{"formula": "zinc-blende GeSi", "case": "Cr_Ge center, ordered model, charge -1, 3 unpaired electrons, no free-carrier scattering, 1e20 defects/cm³", "xc": "HSE06 (partly with r2SCAN force constants) + T-matrix and Boltzmann transport", "remark": "the same calculation in r2SCAN missed its lab check on dopants that give free carriers; leaves out scattering by the defect's spin or reorientation; rough, as its electronic state depends on the k-points; the real, disordered material conducts heat much less well; rough, as an atom is too loosely held to be harmonic", "LTC at 300 K with a 20 nm boundary MFP [W m-1 K-1]": 7.67, "LTC at 300 K with a 100 nm boundary MFP [W m-1 K-1]": 14.8, "LTC at 300 K with a 1000 nm boundary MFP [W m-1 K-1]": 21.0}
{"formula": "amorphous 1:3:2 indium-gallium-zinc oxide", "case": "O atom (bonded to 1 In, 1 Ga and 2 Zn; 3.64 Å from the defect) at an O vacancy holding two H (charge +2; as one H on metal and a hydroxyl; the missing O was bonded to 2 Ga and 2 Zn; nearest metals Zn at 1.5 Å, Ga at 1.9 Å, Zn at 2.2 Å, Ga at 2.3 Å and Ga at 3.3 Å)", "xc": "DFT-r2SCAN", "remark": "not checked against measurements; a learned potential made the glass; without the cell's charged background, about 0.2 eV higher per unit of positive charge; with the core hole its sign may differ", "O 1s XPS binding energy shift (initial-state approximation) referenced to the mean of all O sites in the defect-free film [eV]": -0.09, "O 1s binding energy shift in the initial-state approximation, relative to the same atom without the defect [eV]": 0.25}
{"formula": "GaAl7N8", "sg": "Cm", "case": "Li on Al's site, an ordered alloy, on the 2a site with 4 N neighbours at a mean 1.90 Å", "xc": "DD-RSH-CAM", "E(4+/1+) - E_VBM [eV]": 0.42, "E_CBM - E(4+/1+) [eV]": 5.57, "E(1+/0) - E_VBM [eV]": 0.94, "E_CBM - E(1+/0) [eV]": 5.05, "E(0/1-) - E_VBM [eV]": 1.68, "E_CBM - E(0/1-) [eV]": 4.31}
{"formula": "wurtzite AlN", "sg": "P63mc, #186", "case": "Sb_N center, charge +2, spin 1, about Cs symmetry, nucleus: Al with 4 N at 1.84 to 1.95 Å and 1 Al at 2.58 Å, 4.68 Å from the atom with the most spin, mean of 2 alike", "xc": "DFT-HSE06", "remark": "the isotropic part lacks core polarization", "isotropic hyperfine parameter a for ²⁷Al [MHz]": 5.61, "axial part b of the aluminum-27 hyperfine interaction (A∥ = A_iso + 2b) [MHz]": 1.27}